Computed values

PET-OMat-S (machine-learned potential) gives RuCoAl<sub>2</sub> [P4/mmm, #123] a formation enthalpy of -0.6 eV per atom.

PBEsol gives alpha-CsSnI3 [Pm-3m] (+2% uniaxial strain along [001]) a uniaxial normal stress (compression negative) of 0.789 GPa.